ScI4 [P-1], (001)-oriented surface
functional: r²SCAN+rVV10
semi-local DFT electron affinity (EA): 4.81 eV
semilocal ionisation potential IP = E_vac − E_V: 6.48 eV

BeCd3Se4 [P-43m], (110)-oriented surface
functional: r²SCAN+rVV10
semi-local DFT electron affinity (EA): 4.46 eV
semilocal ionisation potential IP = E_vac − E_V: 6.08 eV

TlGeAsO6 [P321], (11-21)-oriented surface
functional: r²SCAN+rVV10
semi-local DFT electron affinity (EA): 6.71 eV
semilocal ionisation potential IP = E_vac − E_V: 7.95 eV

K6MgTa2P6O24 [R-3], (0001)-oriented surface
functional: r²SCAN+rVV10
semi-local DFT electron affinity (EA): 1.42 eV
semilocal ionisation potential IP = E_vac − E_V: 5.56 eV

CuGdSrSe3 [Pnma], (101)-oriented surface
functional: r²SCAN+rVV10
semi-local DFT electron affinity (EA): 4.22 eV
semilocal ionisation potential IP = E_vac − E_V: 5.53 eV

Be(HCO3)2 [P4122], (110) surface
functional: r²SCAN+rVV10
semi-local DFT electron affinity (EA): 0.62 eV
semilocal ionisation potential IP = E_vac − E_V: 7.37 eV

ordered Li2Hg0.5Cd0.5SnS4 [P-42m], (001)-oriented surface
functional: r²SCAN+rVV10
semi-local DFT electron affinity (EA): 3.10 eV
semilocal ionisation potential IP = E_vac − E_V: 5.18 eV

Cd2Si2SbAs3 [Pc], (100) surface
functional: r²SCAN+rVV10
semi-local DFT electron affinity (EA): 3.99 eV
semilocal ionisation potential IP = E_vac − E_V: 5.05 eV